Computed values

At the r²SCAN+U level, Sr2Mn2O5 [Pbam] shows a bulk elastic modulus of 121 GPa. According to DFT (r2SCAN), Mn3Ga4 [C2/m] has a bulk elastic modulus of 78 GPa. According to DFT (r2SCAN), Mn7InN2 [P4/mmm] has a bulk elastic modulus of 108 GPa. According to DFT (r2SCAN), PdCu5Ga2 [Pbam] has a bulk elastic modulus of 155 GPa. According to DFT (r2SCAN), barium chromate(V) [R-3m] has a bulk elastic modulus of 79 GPa. According to DFT (r2SCAN), MgPt3Ga3 [Ia-3d] has a bulk elastic modulus of 152 GPa. At the DFT (LDA) level, LiMgVO4 [Cmcm] shows a bulk elastic modulus of 111 GPa. At the DFT (r2SCAN) level, CeIrSi3 [I4mm] shows a bulk elastic modulus of 129 GPa. According to DFT (r2SCAN), Ti3GaC4 [Pm-3m] has a bulk elastic modulus of 238 GPa. At the DFT (r2SCAN) level, Cs2Na2B10O17 [C2/c] shows a bulk elastic modulus of 37 GPa. At the DFT (r2SCAN) level, Ag2FeI4 [I-42m] shows a bulk elastic modulus of 14 GPa. According to DFT (r2SCAN), Rb2Cr3Te6 [C2/m] has a bulk elastic modulus of 29 GPa. According to DFT (r2SCAN), Cu5GeP [P4/mmm] has a bulk elastic modulus of 137 GPa. At the r²SCAN+rVV10 level, GaAl3P4 [P-43m] shows a bulk elastic modulus of 91 GPa. According to DFT (r2SCAN), Sr3PrMn2O8 [Amm2] has a bulk elastic modulus of 145 GPa. According to r²SCAN+rVV10, half-Heusler ThPtSn has a bulk elastic modulus of 121 GPa. At the DFT (r2SCAN) level, CdZn2Se3 [Cc] shows a bulk elastic modulus of 60 GPa. At the r²SCAN+rVV10 level, In4AsTe3 [I4/mmm] shows a bulk elastic modulus of 55 GPa. According to DFT (r2SCAN), TiGeO4 [Cmmm] has a bulk elastic modulus of 241 GPa. At the r²SCAN+rVV10 level, BaMg2Bi2 [P-3m1] shows a bulk elastic modulus of 37 GPa. At the r²SCAN+rVV10 level, chalcopyrite CdSnP2 [I-42d] shows a bulk elastic modulus of 68 GPa. At the DFT (r2SCAN) level, Ca2Rh3Ge [R-3m] shows a bulk elastic modulus of 124 GPa. According to DFT (r2SCAN), Ca2RuH6 [Fm-3m] has a bulk elastic modulus of 61 GPa. At the DFT (r2SCAN) level, SmMn6Sn6 [P6/mmm] shows a bulk elastic modulus of 62 GPa. At the DFT (LDA) level, Sc2ZrAg [Fm-3m] shows a bulk elastic modulus of 82 GPa. According to DFT (r2SCAN), PrCoGe3 [I4mm] has a bulk elastic modulus of 105 GPa. According to DFT (r2SCAN), YPdGe2 [Immm] has a bulk elastic modulus of 109 GPa. According to r²SCAN+rVV10, SrNb2O4 [Pbcm] has a bulk elastic modulus of 164 GPa. According to DFT (r2SCAN), Zr8C3N4 [R-3m] has a bulk elastic modulus of 226 GPa. According to r²SCAN+rVV10, Y2AuSn [Fm-3m] has a bulk elastic modulus of 81 GPa. At the DFT (r2SCAN) level, Sc2TiPt3 [Immm] shows a bulk elastic modulus of 156 GPa. At the r²SCAN+rVV10 level, HgSi8S [R3m] shows a bulk elastic modulus of 90 GPa.